First-principles data

DFT (r2SCAN) run on amorphous InGaZnO4, Ga atom (neighbours O at 1.86, 1.87, 1.92 and 1.93 Å; nearest metal Zn at 2.98 Å; 2.33 Å from the defect) at an O vacancy (charge +2; the missing O was bonded to 2 Ga and 1 Zn; nearest metals Ga at 2.3 Å, Zn at 2.6 Å, Ga at 3.0 Å, Ga at 3.4 Å and Zn at 3.4 Å) (remark: such values missed their lab check; a learned potential made the glass) finished: ⁷¹Ga quadrupole coupling constant (C_Q) = 51.7 MHz, quadrupolar asymmetry = 0.28